Computed values

Crystal  Case  Method  Remark  Binding energy of 3 H relative to free atoms (positive = bound), in charge state 0 before and after [eV]
near-interface Ga vacancy with 3 added H in an amorphous Al₂O₃/amorphous InGaZnO₄ stack  2.2 Å from interface 1 on the amorphous InGaZnO₄ side  HISS  one site in one model; includes a wider rearrangement of the stack; the passivant doesn't stay bonded at the defect; the defect moves or rebonds away from this site; its depth differs with its charge; not checked against measurements  13.29